Computed values

Compound; Space group; Case; Method; Result; observed
ZnCd2Sb2P4; P-42m, No. 111; -; DFT-PBE; "density of states within about 0.4 eV of the Fermi level 0.204 states/eV per atom; shear modulus (Hill average) 10.91 GPa; Young's modulus (Hill average) 30.58 GPa; highest zone-centre vibration of the computed cell 269.6 cm⁻¹"; -
IrPtGe2; Pmc21, No. 26; -; PET-MAD-S 1.6 (machine-learned potential); volume 16.1 Å³/atom; -
C40 tantalum disilicide; P6422, No. 181; -; MS2; density of states within about 0.2 eV of the Fermi level 0.361 states/eV per atom; -
boron nitride; Fmm2, No. 42; 2D slab, 4 layers; HSE06@PBE; calculated band gap 4.97 eV; BN (hexagonal, P63/mmc): band gap = 5.9 eV (monolayer, 298 K, approximate value)